| formula | space group | functional | energy above competing phases [meV/atom] | states at Fermi level [per eV per atom] |
|---|---|---|---|---|
| CaIrH3 | Pm-3m | r²SCAN | 85 | 0.15 |